First-principles data

| Formula | System | Method | Remark | Binding energy of occupied level 28 (counted from the highest, with levels of like energy grouped) [eV] | Binding energy of occupied level 29 (counted from the highest, with levels of like energy grouped) [eV] | Binding energy of occupied level 30 (counted from the highest, with levels of like energy grouped) [eV] |
|---|---|---|---|---|---|---|
| gaseous Si(OMe)3(acac) | name: (acetylacetonato)trimethoxysilane | G0W0@ωB97X-D3(BJ)//ωB97X-D3(BJ) | not checked against measurements | 30.6 | 32.0 | 32.8 |